Computed values

HSE predicts that a defect pair of hydrogen in an interstitial position and an oxygen interstitial (Hᵢ–Oᵢ) in monoclinic ZrO₂ has a transition level above valence band (+3/+1) of 0.82 eV and a transition level below conduction band (+3/+1) of 4.46 eV.
r²SCAN predicts that K₂HgNp₃O₁₂ (space group C2/m, monoclinic) has a quadrupole coupling size (Hg) of 567 MHz and a highest NQR line (Hg) of 284 MHz.
r²SCAN gives Ba₂RhIr (space group Amm2, orthorhombic) a field gradient Vzz (Ir) of -1.86 ×10²¹ V/m², a field gradient's asymmetry (Ir) of 0.23, a quadrupole coupling size (Ir) of 36.7 MHz and a highest NQR line (Ir) of 18.5 MHz.
HSE gives Cs2N2F (space group C2/m) a calculated band gap of 1.06 eV.
r²SCAN gives YIn(PO₄)₂ (space group I4̄m2, tetragonal) (remark: signs depend on the cell's orientation) a second-harmonic coefficient (d31) of 0.06 pm/V.
r²SCAN predicts that La₂Co₂Zn₂C (space group C2/m, monoclinic) (remark: The state that began with all its spins parallel has lost its moments, and lies 21 meV per spin above this order in r2SCAN, which is far less than parallel spins do in the model. So its spins don't follow the model, and none of these values can be relied on) has a Curie Weiss temperature of -322 K.
r2SCAN with spin–orbit coupling gives Cu₂ZrSeS₂ (space group C2/m, monoclinic) (remark: The undoped crystal's own electrons and holes change the coefficient by 10 μV/K or more up to 10¹⁸ per cm³ at 600 K and up to 10¹⁹ at 900 K, and the second set's often at heavier doping and lower temperature too. Those values hang on the gap, and on giving electrons and holes the same relaxation time. r2SCAN usually makes a gap too narrow. HSE06 gives these bands a gap of 1.23 eV) a undoped conductivity over relaxation time (300 K) of 3.6e-06 ×10¹⁸ per Ω m s.
r2SCAN+rVV10 gives the 197Au Mössbauer parameters of Rb₄AuHCl₂ (space group P2/m, monoclinic) a quadrupole splitting (Au) of 0.17 mm/s, a field gradient Vzz (Au) of 1.55 ×10²¹ V/m² and a field gradient's asymmetry (Au) of 0.38.
HSE gives SmVO₃ (space group P2₁/c, monoclinic) (remark: 4f levels left out) a calculated least direct gap of 2.79 eV.
r2SCAN+rVV10 predicts that the 197Au Mössbauer parameters of CaLaAuTe₃ (space group C2/m, monoclinic) has a quadrupole splitting (Au) of 1.13 mm/s, a field gradient Vzz (Au) of 9.45 ×10²¹ V/m² and a field gradient's asymmetry (Au) of 0.89.
r²SCAN gives the 189Os Mössbauer parameters of La₂Ni₃OsSi₄ (space group P4̄m2, tetragonal) an isomer shift against a source of ¹⁸⁹Ir (Os) of -0.32 mm/s and a quadrupole coupling (Os) of -0.19 mm/s.
r²SCAN gives Sr₈MgAl₂ (space group Immm, orthorhombic) a nearest neighbours (Sr–Sr) of 3.42 Å, a nearest neighbours (Sr–Al) of 3.54 Å and a nearest neighbours (Sr–Mg) of 3.64 Å.
r2SCAN with hybrid band edges gives an a-Ti₀.₉Zn₀.₁O₁.₉ gate dielectric on GaN (remark: a learned potential made the glass; this method missed its lab check) a hole barrier of 0.93 eV.
r2SCAN+rVV10 gives Sr₅BiP₂ (space group I4/mcm, tetragonal) a formation energy of -1.22 eV per atom.
r2SCAN shifted to the HSE06 gap gives Sr₂AlTiS₅ (space group Cmc2₁, orthorhombic) an onset of direct absorption at 10 per μm of 4.38 eV.
HSE gives hydrogen in an interstitial position (Hᵢ) in Cu₃PSe₄ (space group I4̄2m, tetragonal) a transition level above valence band (+1/-1) of 0.48 eV and a transition level below conduction band (+1/-1) of 0.47 eV.
r²SCAN gives Ir4Pt (space group I4/m) a field gradient Vzz (Ir) of -1.26 ×10²¹ V/m², a field gradient's asymmetry (Ir) of 0.25, a quadrupole coupling size (Ir) of 24.9 MHz, a highest NQR line (Ir) of 12.6 MHz, a field gradient Vzz (Pt) of -0.65 ×10²¹ V/m² and a field gradient's asymmetry (Pt) of 0.00.
r²SCAN predicts that BaAg₂Au₄ (space group I4/mmm, tetragonal) has a quadrupole coupling size (Au) of 216 MHz and a highest NQR line (Au) of 117 MHz.
r²SCAN gives NiRu (space group Pmmn, orthorhombic) a Curie Weiss temperature of 72 K.
r2SCAN with spin–orbit coupling predicts that NbV₄Ru₅ (space group P4/mmm, tetragonal) has a magnetic anisotropy constant of 0.056 MJ/m³ and a magnetic anisotropy energy of 0.024 meV per magnetic atom.
r2SCAN with HSE06 band edges predicts that a nitrogen-on-oxygen substitution (N_O) in Ba₂TmNbO₆ (space group Fm3̄m, cubic) (remark: further charges may be stable; 4f levels left out) has a transition level above valence band (+3/+2) of 0.93 eV.
r²SCAN predicts that Cs₂KRhOF₅ (space group I4mm, tetragonal) has a site moments (Rh) of 0.34 μB and a site moments (O) of 0.43 μB.
r2SCAN with spin–orbit coupling predicts that Fe6AlSn (space group P4/mmm) has an orbital moments (spins along c, Al) of -0.002 μB, an orbital moments (spins along c, Sn) of 0.005 μB and an orbital moments (spins along a, Al) of -0.003 μB.
r²SCAN gives VAuGa (space group C2/m) a field gradient Vzz (Au) of -20.4 ×10²¹ V/m², a field gradient's asymmetry (Au) of 0.41, a quadrupole coupling size (Au) of 270 MHz and a highest NQR line (Au) of 139 MHz.
r2SCAN+rVV10 gives CoOs(NH₃)₆(SCN)₆ (space group P1̄, triclinic) a quadrupole coupling size (Os) of 439 MHz and a highest NQR line (Os) of 234 MHz.
r²SCAN predicts that the 193Ir Mössbauer parameters of Y₃IrO (space group Cmcm, orthorhombic) has a quadrupole splitting (Ir) of 2.90 mm/s, a field gradient Vzz (Ir) of 18.6 ×10²¹ V/m² and a field gradient's asymmetry (Ir) of 0.24.
r²SCAN predicts that the 193Ir Mössbauer parameters of Ag₃IrCl₂F₆ (space group C2/m, monoclinic) has a quadrupole splitting (Ir) of 4.38 mm/s, a field gradient Vzz (Ir) of 26.3 ×10²¹ V/m² and a field gradient's asymmetry (Ir) of 0.71.
r2SCAN with spin–orbit coupling predicts that LaFeC (space group C2/m, monoclinic) has a magnetic anisotropy constant of 0.11 MJ/m³ and a magnetic anisotropy energy of 0.037 meV per magnetic atom.
GW (G0W0 from HSE06) predicts that AgTaS3 (space group Cmcm) has a calculated band gap of 0.55 eV.
r2SCAN with HSE06 band edges predicts that calcium on the vanadium site (Ca_V) in Ca₂V₂O₇ (space group C2/m, monoclinic) (defect formation energy minimized over growth conditions) has a formation energy with Fermi level at valence band top (charge +2) of 1.18 eV, a formation energy with Fermi level at valence band top (charge +1) of 2.65 eV, a formation energy with Fermi level at valence band top (charge 0) of 5.86 eV and a formation energy with Fermi level at valence band top (charge -2) of 10.37 eV.
HSE06 with spin–orbit coupling gives hole carriers in CaCu₂O₄ (space group I4₁/a, tetragonal) (remark: The holes are so heavy that they may hop rather than move in bands, which the calculation assumes) a Seebeck coefficient at 300 K (doping 1e+18 per cm³) of 818 μV/K, a Seebeck coefficient at 300 K (doping 1e+19 per cm³) of 620 μV/K, a Seebeck coefficient at 300 K (doping 1e+20 per cm³) of 422 μV/K and a Seebeck coefficient at 300 K (doping 1e+21 per cm³) of 225 μV/K.
When AgInTe2 (I-42d) is measured, the band gap is 1.0 eV. GW (G0W0 from r2SCAN) predicts that AgInTe₂ (space group I4̄2d, tetragonal) has a calculated band gap of 1.11 eV.